Calculated properties

Ba4Zr3SnO12 (P4/mmm, tetragonal) / rigid-ion Morse (force field) (remark: without LO-TO splitting) / highest optical phonon frequency at Γ 829 cm-1
K2PtSeS (Pmmm, orthorhombic), -1.6% biaxial strain in the (001) plane / PET-OMat-S (machine-learned potential) (remark: without LO-TO splitting) / highest optical phonon frequency at Γ 329 cm-1